DFT results

| Crystal | Symmetry | Case | Theory | Remark | Result |
|---|---|---|---|---|---|
| PdGa3 | Cmcm | - | PBEsol | - | ΔEf -0.38 eV atom⁻¹ |
| TiSnSe4 | #13 | ultrathin sheet, 1 layer | MGGAC | - | ionization potential 6.52 eV |
| HfZrAg | #129 | point defect O_i^{0}, 24-atom cell, from the pure elements | PBEsol | - | formation energy -5.70 eV |
| NaAg2TlSe2 | #164 | (11-20) slab, 4.5 Å film | WC | - | E_vac − E_CBM 3.00 eV |
| K2PtTe2 | #71 | - | PBE0 | - | calculated band gap 2.16 eV |
| Zr3SiN | #63 | point defect Ge_Si, 1 in 6 | SevenNet-l3i5 (machine-learned potential) | - | substitution energy 0.08 eV |
| Y4O | #221 | point defect Hf_Y (12-fold site), 1 in 32 | HSE06 | - | substitution energy 0.14 eV |
| Ta4V3C7 | #166 | - | PET-OMat-S (machine-learned potential) | - | elastic tensor component C44 207.0 GPa; Poisson's ratio νH in the Hill approximation 0.241 |
| BaMnRhP2 | I-4m2 | (100) surface, 7.8 Å film | SOGGA | - | net spin moment 0.43 μ_B/atom |
| W2Rh9Zn | #123 | point defect Pd_Rh (site 4 of 4), 5.56% Pd | PBEsol | - | mean density of states in a window of roughly ±0.4 eV centred on EF 0.766 states/eV per atom |
| Ca2RhIr3Sn4 | #115 | point defect v_Ir^{0} (4-fold site), 30-atom cell | AM05 | - | mean density of states in a window of roughly ±0.4 eV centred on EF 0.519 states/eV per atom |
| Y3PtIn3Sn2 | - | (10-10) film, about 13 Å thick (on the ordered crystal's own axes), with Pb for the outermost Sn | r²SCAN | - | calculated band gap 0.00 eV |
| Nb4VIr5 | P4/mmm | (110) surface, 6.0 Å film | rev-vdW-DF2 | - | mean density of states in a window of roughly ±0.2 eV centred on EF 0.996 states/eV per atom |
| IrRh3 | Pm-3m | (111) surface, 10.9 Å film | r²SCAN | - | mean nearest-neighbour distance 2.656 Å; distance between the top and bottom atomic planes of the slab 8.714 Å; minimum nearest-neighbour distance 2.644 Å |
| K2NaSbO4 | I-4 | (100) surface, 15.3 Å film | PBEsol | - | E_vac − E_CBM 3.55 eV |
| Cr2Ag2SbS6 | #12 | (0 1 0) slab, 10.7 Å film | LDA | - | largest local magnetic moment (spin contribution) 3.004 μ_B |
| HfPdSi | #11 | - | r²SCAN | - | a 6.573 Å; b-axis length 3.899 Å; c-axis lattice parameter 11.27 Å |
| NbNi3 | #166 | (0001) slab, 6.4 Å film | PBEsol | - | E_surf 2.40 J/m^2 |
| Pt5InBi | #123 | point defect v_Pt^{0} (10-fold site), 28-atom cell | optB88-vdW | - | mean density of states in a window of roughly ±0.4 eV centred on EF 0.419 states/eV per atom |
| In3AlO6 | #187 | - | r²SCAN | - | electron band mass 0.24 m0 |
| Zr4NbN4 | I4/m | - | r²SCAN | - | a 7.113 Å; c-axis lattice parameter 4.627 Å; ρ_calc 7.289 g/cm3; mean nearest-neighbour distance 2.223 Å; minimum nearest-neighbour distance 2.221 Å |
| Zr2ZnIn | P4/mmm | - | PET-MAD-S 1.6 (machine-learned potential) | - | ΔEf -0.36 eV atom⁻¹ |
| Hg3ZnS2Se2 | Pmm2 | As substituting for Se, 1 in 8 | HSE06 | doubtful: it includes the strain energy of another functional's geometry | substitution energy 1.85 eV |
| Zr4InGeN2 | #187 | - | r²SCAN | - | volume per atom 16.7 Å³/atom |